DFT results

crystal, theory, remark, base-10 logarithm of the forward reaction rate constant in s⁻¹ at 200 °C, base-10 logarithm of the forward reaction rate constant in s⁻¹ at 300 °C, base-10 logarithm of the forward reaction rate constant in s⁻¹ at 400 °C
decomposition of adsorbed CHC to adsorbed CH and adsorbed atomic carbon on Co/Si-terminated CoSi(100), harmonic transition-state theory on r2SCAN+rVV10//rev-vdW-DF2, the same calculation in rev-vdW-DF2 missed its lab check on barriers; the slab's lower magnetic state isn't used, -2.9, -0.2, 1.7